Calculated properties

Crystal & Symmetry & Method & Remark & ΔE$_{mix}$ vs. Im$\bar{3}$m W and Im$\bar{3}$m Ti [meV/atom] \\
\hline
TiW & Pm$\bar{3}$m & vdW-DF-cx & doubtful: it includes the strain energy of another functional's geometry & 13.96 \\
Ti$_3$W & Fm$\bar{3}$m & PBEsol & doubtful: the cell and its end members may not have kept one structure & -28.09 \\